1. trigonal Si₆SnGe₅ in #157: PBE0 (remark: doubtful: it includes the strain energy of another functional's geometry) ΔH_mix relative to SiGe (P6̄m2) and SiSn (P6̄m2) 12.18 meV/atom